Calculated properties

* HfZr3O8 [P-4m2, tetragonal], In on the Hf site (In(Hf)), substitution level 1/4: DFT-PBEsol (remark: doubtful) total spin moment per cell 0.002 Bohr magnetons, highest spin magnetic moment among all atomic sites 0.000 Bohr magnetons